DFT results

- gas-phase reaction Ni(tfac)2 → Ni(tfac) + tfac, tfac: trifluoroacetylacetonato: a collision-limit estimate on PBE0-D3(BJ) (remark: not checked against measurements; a ground state's spin is unsure) upper-limit estimate of log10(k∞ / s⁻¹) at T = 200 °C -18.1, upper-limit estimate of log10(k∞ / s⁻¹) at T = 300 °C -11.0, upper-limit estimate of log10(k∞ / s⁻¹) at T = 400 °C -6.1
- OH-terminated amorphous Ta2O5 (4.7 OH nm⁻²), H2O adsorbed on a full inhibitor layer of butylphosphonic acid (bound by BuPO3H2 + OH* → PC4H10O3* + H2O; 4.7 per nm²), surface cell area 1.27 nm²: transition-state theory on rev-vdW-DF2//r²SCAN+rVV10 (remark: r2SCAN+rVV10 missed its lab check on layers' densities and losses; one patch of a glass that a learned potential made; the reference surface relaxed to a lower form; the slab has a lower form) activation energy of non-dissociative desorption at 250 °C (Arrhenius) 0.45 eV, log10 of the first-order rate constant for molecular desorption in s⁻¹ at 150 °C 10.5, log10 of the first-order rate constant for molecular desorption in s⁻¹ at 250 °C 11.5, log10 of the first-order rate constant for molecular desorption in s⁻¹ at 350 °C 12.2, log10 of the first-order rate constant for molecular desorption in s⁻¹ at 450 °C 12.7
- perovskite compound CdZrO3, single-domain R3c phase at 0 K, strain fixed at the stress-free geometry, pseudocubic a ≤ b ≤ c: DFT (LDA) (remark: not checked against measurements) minimum eigenvalue of the total (electronic + ionic) dielectric tensor 23.6, middle eigenvalue of the static dielectric tensor 24.5, largest eigenvalue of the static dielectric tensor 30.9
- gaseous PtI2: PBE0-D3(BJ) (remark: spin-orbit coupling is treated only roughly) molecular dipole 0.00 D, E(HOMO) -7.64 eV, calculated HOMO-LUMO gap 2.73 eV, zero-point energy, E_ZPE 3.0 kJ/mol, standard-state entropy at 298 K 319 J/(mol K)
- amorphous indium gallium oxide with an atomic In:Ga ratio of 1:1, O atom (bonded to 2 In and 1 Ga; 2.92 Å from the defect) at interstitial H (charge -1; as H on metal; nearest metals Ga at 1.7 Å, In at 2.0 Å, In at 2.7 Å, Ga at 3.0 Å and In at 3.6 Å): LAK on r²SCAN geometries (remark: such values missed their lab check; a learned potential made the glass; usually not the lowest form at this charge) C_Q (e²qQ/h) of ¹⁷O 4.59 MHz
- initially bare Si0.5Ge0.5(100), with buckled dimers (p(2×2)), after adsorbing 8.2 F per nm², reaction F(g) → F(surface), 1.23 nm² supercell: HSE06//r²SCAN+rVV10 (remark: r2SCAN+rVV10 missed its lab check on metals; a rebuilt layer, which a real surface needn't reach; one random arrangement of the alloy) ΔEr averaged over coverage from 0 to this value -5.17 eV
- amorphous In-Ga oxide (In:Ga = 2:1), In atom (with a share of the trapped electrons; neighbours O at 2.09, 2.14, 2.17 and 2.37 Å; nearest metal Ga at 2.91 Å; 1.74 Å from the defect) at an O vacancy (charge 0; the missing O was bonded to 1 In and 2 Ga; nearest metals In at 1.7 Å, Ga at 1.8 Å, Ga at 2.5 Å, Ga at 3.3 Å and In at 3.4 Å): LAK on r²SCAN geometries (remark: such values missed their lab check, which had only other elements; a learned potential made the glass; includes a lasting rearrangement of the glass) ¹¹⁵In quadrupolar coupling constant C_Q 401 MHz, electric field gradient asymmetry parameter 0.07
- the gas-phase oxidative addition IrCl3 + HCl → IrHCl4: ωB97X-D3(BJ) Hirshfeld charge of Ir in the first reactant 0.28 e, Cl–H bond length (reacting bond, second reactant) 1.28 Å, Mayer bond order (MBO) of the reactive Cl–H bond in the second reactant 0.99, charge on the chlorine centre in the second reactant by Hirshfeld partitioning -0.13 e
- MoOBr4 adsorbate on the Si termination of hexagonal MoSi2(10-11): rev-vdW-DF2 (remark: the surface itself rearranges) shortest interfacial Mo–Si bond, adsorbate Mo to surface Si 2.51 Å, shortest adsorbate-surface Mo-Mo bond length 3.10 Å, shortest interfacial Br–Si bond, adsorbate Br to surface Si 2.39 Å, shortest interfacial Br–Mo bond, adsorbate Br to surface Mo 2.64 Å, shortest interfacial O–Si bond, adsorbate O to surface Si 1.73 Å, longest Mo–Br bond in the adsorbed species 2.68 Å
- amorphous In2O3, O atom (bonded to 4 In; 3.26 Å from the defect) at an O vacancy holding one H (charge +1; as H on metal; the missing O was bonded to 4 In; nearest metals In at 1.9 Å, In at 2.2 Å, In at 2.3 Å, In at 2.5 Å and In at 3.7 Å): DFT (r2SCAN) (remark: such values missed their lab check; a learned potential made the glass; the sign means little, as η is near 1) C_Q (e²qQ/h) of ¹⁷O -2.92 MHz, electric field gradient asymmetry parameter 0.93
- monoclinic hafnium oxide, hydrogen in an interstitial position paired with fluorine in an interstitial position, μ_tot(q = 0) = 0 μB, μ_tot(q = -1) = 1 μB: DFT (r2SCAN) (remark: one charge is never the lowest (negative U); one charge would lose its carrier to a band; from an extrapolated curve; such values missed their lab check) structural relaxation energy of the q = -1 state from the atomic positions of the q = 0 state 0.56 eV, Huang-Rhys parameter for charge state -1, from the relaxed geometry of charge state 0 17
- NbCl5 on hydroxylated anatase TiO2(001) with 4.7 terminal OH per nm², 0.78 intact molecules per nm²: r²SCAN+rVV10 (remark: not checked against measurements; the real surface's reconstruction is left out) adsorption energy E_ads (negative = exothermic) -1.43 eV